r²SCAN + T-matrix and Boltzmann transport run on 3C-SiC (No. 216), molybdenum on the carbon site, q = +2, Mo relaxed off-site, no electron–phonon scattering, defect density 1e20 cm⁻³ (remark: this method missed its lab check on dopants that give free carriers; the defect's scattering is probably a little low; may not be converged in the phonon mesh) finished: lattice thermal conductivity at 200 K = 211 W/(m K), lattice thermal conductivity at 400 K = 133 W/(m K), lattice thermal conductivity at 600 K = 100 W/(m K)
HSE06 (partly with r²SCAN force constants) + T-matrix and Boltzmann transport run on C (Fd-3m), Cd on C's site, charge -2, no free-carrier scattering, 1e20 defects/cm³ (remark: the same calculation in r2SCAN missed its lab check on dopants that give free carriers; from a small supercell, whose images affect the defect strongly) finished: lattice thermal conductivity at 200 K = 696 W/(m K), lattice thermal conductivity at 400 K = 471 W/(m K), lattice thermal conductivity at 600 K = 427 W/(m K)